[PBEsol on r2SCAN geometries] Hf (P63/mmc), Ag migration by the vacancy mechanism, on Hf's site, paired with a vacancy of Hf (remark: the same calculation in r2SCAN missed its lab check on differences between solutes): activation energy of diffusion with equilibrium vacancies = 3.13 eV, activation energy of diffusion at a fixed vacancy concentration = 0.78 eV